Simulation summary

Calculations on a neutral N interstitial in Ti2NbAl9 (space group Immm) (36-atom cell) with HSEsol yield a mean density of states in a window of roughly ±0.4 eV centred on E_F of 0.240 states/eV per atom.
With r²SCAN, we obtain for Li2NiO2 (space group P-3m1) a magnetic moment of 0.40 μB/atom.
Calculations on Nb_{Mg} in hexagonal magnesium diboride (substituted fraction x = 1/8) with GGA-PBEsol yield a substitution energy E_sub of -1.70 eV.
Calculations on neutral V_{Mg} in Mg4RhGa (space group I4/mcm) (24-atom supercell, referenced to the pure elements) with GGA-PBEsol yield a formation energy E_f of 1.24 eV.
Calculations on neutral Si_{Mn} (next to 11 Mn and 1 Si) in Mn8Si (space group I4/mmm) (Mn-rich limit, 27-atom supercell) with BEEF-vdW (remark: doubtful: it includes the strain energy of another functional's geometry) yield a formation energy E_f of -0.89 eV.
Calculations on the (110) surface of ZrAu2Ga (space group Fm-3m) (9.3 Å film) with r²SCAN yield a mean distance to the closest neighbouring atom of 2.799 angstrom, a separation of the film's two opposite outermost atomic planes of 7.598 angstrom and a minimum atomic pair distance r_min of 2.724 angstrom.
Calculations on SrSiAs2 (space group I-42d) with PBEsol+D3(BJ) yield a harmonic average of the effective mass of holes over crystal directions of 0.251 m0.
With HISS, we obtain for a neutral S vacancy in CdHgSSe (space group Pmn21) (32-atom cell) a calculated maximum gap around the Fermi energy of 1.898 eV and a calculated energy gap between occupied and unoccupied states of 1.898 eV.
With HSE, we obtain for the (100) surface of ordered Ga0.6Al0.4P (space group C2) (t_film = 12.9 Å) a CBM depth below vacuum of 3.32 eV.
With r²SCAN, we obtain for the (11-20) surface of ScHf2Zr4 (space group R-3m) (t_film = 6.4 Å) a surface formation energy of 1.73 J m-2.
With DD-RSH-CAM, we obtain for Ge substituting for Si (6-fold site) in BaSi4O9 (space group P-6c2) (1 in 8) a calculated maximum gap around the Fermi energy of 8.487 eV and a calculated energy gap between occupied and unoccupied states of 8.487 eV.
Calculations on the (10-10) surface of MgCuSb (space group P63mc) (15.0 Å film) with MS0 (remark: doubtful: it includes the strain energy of another functional's geometry) yield a surface formation energy of 1.00 J m-2.
Calculations on Cr_{Sn} in ilmenite cadmium metastannate (substituted fraction x = 1/8) with r²SCAN yield an a-axis length of 5.437 angstrom, a length of lattice vector c of 15.01 angstrom, a mean dopant–neighbour distance over the 6 closest atoms of 1.949 angstrom and an atomic volume change ΔΩ/Ω_0 of -1.544 %.
With SCAN, we obtain for the (110) surface of β-cristobalite-type GeO2 (space group I-42d) (7.2 Å film) a CBM depth below vacuum of 5.60 eV.
Calculations on ordered In0.25Al0.75As0.5Sb0.5 (space group Cm) with GGA-PBEsol yield a harmonic average of the effective mass of holes over crystal directions of 0.171 m0, a polycrystalline shear modulus in the Voigt-Reuss-Hill approximation of 29.09 GPa, an isotropic Young's modulus in the Voigt–Reuss–Hill (VRH) scheme of 74.68 GPa, a Hill-averaged Poisson ratio of 0.284, an estimated Vickers hardness (empirical correlation) of 4.392 GPa and a polycrystalline longitudinal sound velocity of 4.630 km/s.
Calculations on ordered Mg0.2Hg0.8Se (space group I-4m2) with PET-MAD-S 1.6+D3(BJ) (machine-learned potential) yield a second-order elastic constant C44 of 19.83 GPa, a Hill-averaged Poisson ratio of 0.380, a polycrystalline longitudinal sound velocity of 3.034 km/s, a transverse acoustic velocity v_T in polycrystalline form of 1.337 km/s and a Debye temperature Θ_D from the average sound velocity of 146.9 K.